According to LAK, NiW2 (space group Fm-3m) has a cell volume per atom of 16.4 Å^3/atom.

According to MEAM (force field), Al₃Pt₂ (space group P-3m1) (ε_biax = -1.6% in the (0001) plane) has a cell volume per atom of 15.9 Å^3/atom.